Computed values

* V_Ga near the interface of SiO2 with the (1-100) face of GaN, depth 3.4 Å in GaN from interface 2, 4 N nearest neighbours: DFT-r2SCAN (remark: one site in one model; a metastable level in HSE06; the defect moves or rebonds away from this site; a broken-symmetry spin state; the same calculation in HSE06 missed its lab check) defect transition level (+2/+1) above EV of GaN 0.20 eV
* N vacancy with added H and F near the interface of Al2O3 on GaN(0001), 1.5 Å deep in GaN, interface 1, Ga-face (0001) GaN/Al2O3: TASK (remark: one site in one model; one charge is only metastable; includes a wider rearrangement of the stack; an unsure charge correction; the same calculation in HSE06 missed its lab check) defect transition level (-1/-3) above EV of GaN 3.64 eV, defect transition level (-2/-3) above EV of GaN 3.64 eV
* a Si dangling bond (backed by three N) with added SH near the interface of Si3N4 on the polar faces of GaN, 1.0 Å into the amorphous Si3N4 from interface 2, the N face, (000-1), of GaN against Si3N4: TASK (remark: one site in one model; one charge is only metastable; the glass itself may hold the carrier; a lower structure may be missing; the passivant also bonds to other atoms; the passivant doesn't stay bonded at the defect; the defect moves or rebonds away from this site; the same calculation in HSE06 missed its lab check) defect transition level (+4/+2) above EV of GaN 0.38 eV, defect transition level (+3/+2) above EV of GaN 0.02 eV
* near-interfacial oxygen vacancy in the HfO2/GaN(0001) system, 1.5 Å inside the a-HfO2 layer, measured from interface 2 with the N-face (000-1) of GaN, site bonded to 3 Hf atoms: DFT-r2SCAN (remark: one site in one model; one charge is only metastable; the glass itself may hold the carrier; a nearby site is lower; a lower state of another sort isn't counted; the defect moves or rebonds away from this site; a lower structure may be missing; the same calculation in HSE06 missed its lab check) defect transition level (+2/+1) above EV of GaN -0.30 eV